Calculated properties

PBEsol+DMFT gives the (10-10) surface of RuB [P63/mmc] (4.9 Å film) a maximum PM-phase persistent d-shell moment of 0.125 μB, a maximum equal-time d-shell moment of 1.527 μB and a quasiparticle mass renormalisation of 1.185. rVV10 gives the Sb_W defect (site 2 of 2) in W₂V₂S₅Se₃ [P3m1] (1 in 6) an a-axis lattice constant of 3.328 Å, a c-axis length of 24.90 Å, a doped-site bond distance d_avg, averaged over the 6 nearest neighbours of 2.714 Å and a ΔV_atom/V_atom of 2.947 %. HSE06 predicts that a neutral Zr-on-Ta antisite in Zr3TaN4 [R-3m] (32-atom cell) has a near-Fermi-level density of states (DOS, window half-width ≈ 0.4 eV) of 0.290 states/eV per atom. PBEsol predicts that the neutral V_Ca defect (next to 3 Ca, 1 In and 12 Rh) in Ca₃Rh₈In [Cm] (36-atom cell, from the pure elements) has a formation energy of 3.4 eV. PBEsol+SOC gives the (001) surface of CoPd₂ [Immm] (4.0 Å film) a magnetization M of 1.0 Bohr magnetons per atom. PBEsol+DMFT gives the (100) surface of Na₃CrO₄ [I-42m] (12.5 Å film) (remark: doubtful: the result may have an error that comes from the set-up or the analysis) a quasiparticle mass renormalisation of 4.496. PBEsol+SOC predicts that a slab model of the (110) surface of CeAl (about 9 Å thick) has a near-Fermi-level density of states (DOS, window half-width ≈ 0.2 eV) of 3.120 states/eV per atom, a highest spin magnetic moment among all atomic sites of 0.893 μB and a maximum absolute local orbital moment of 0.490 μB. PET-OMat-S (machine-learned potential) predicts that Al₂Mo₅ [R-3m] has a C44 of 57.41 GPa, a highest Γ-point phonon frequency of the simulation cell of 317.2 cm-1, a Poisson's ratio (Voigt–Reuss–Hill average) of 0.331, a longitudinal sound speed in the polycrystalline material of 5.875 km/s, a polycrystalline shear wave velocity of 2.951 km/s and a Debye temperature from elastic constants of 394.3 K. r2SCAN predicts that the Ag_Pt defect in Ir₂Pt [P-3m1] (1 in 9) has a substitutional energy of 0.7 eV. GAM predicts that Ca3SiO4Br2 [P-1] (remark: doubtful) has a hole conductivity effective mass (directional harmonic mean) of 1.419 m0. HSE06 predicts that the (010) surface of Ti₄Mo [P2₁/m] (6.5 Å film) has a vacuum work function of 4.3 eV. MS-PBEl gives the Pd_Rh defect in Ir₅Rh [Amm2] (1 in 6) a near-Fermi-level density of states (DOS, window half-width ≈ 0.4 eV) of 1.239 states/eV per atom.